{"compound": "[TaF₅(H₂O)₂] dissolved in water", "system": "capped octahedral, singlet", "method": "ωB97M-V/SMD//B3LYP-D4 with no outer waters", "minimum tantalum–fluorine Wiberg bond index": 0.66, "highest tantalum–fluorine Wiberg bond order": 0.73, "WBI for the Ta–O_water bond": 0.34}
{"compound": "[TaF₄(OH)(H₂O)] dissolved in water", "system": "octahedral, singlet", "method": "ωB97M-V/SMD//B3LYP-D4 with no outer waters", "minimum tantalum–fluorine Wiberg bond index": 0.69, "highest tantalum–fluorine Wiberg bond order": 0.71, "WBI of the Ta–O(hydroxide) bond": 1.16, "WBI for the Ta–O_water bond": 0.33}
{"compound": "[TaOF₃(OH)₂]2- (solvent: water)", "system": "octahedral, singlet", "method": "ωB97M-V/SMD//B3LYP-D4 with no outer waters", "minimum tantalum–fluorine Wiberg bond index": 0.41, "highest tantalum–fluorine Wiberg bond order": 0.55, "WBI(Ta–O_oxo)": 1.55, "WBI of the Ta–O(hydroxide) bond": 0.72}